Computed values

| Formula | System | Theory | Remark | Molecular adsorption energy (negative if bound) [eV] |
|---|---|---|---|---|
| amorphous SiO2 with 4.1 OH per nm² | H2 adsorbed on a full inhibitor layer of bis(dimethylamino)dimethylsilane (bound by SiMe2(NMe2)2 + H* → SiC4H12N* + C2H7N; 2.1 per nm²), 1.45 nm² cell | HSE06-D3(BJ)//r2SCAN+rVV10 | r2SCAN+rVV10 missed its lab check on layers' densities and losses; one patch of a glass that a learned potential made; the slab has a lower form | -0.09 |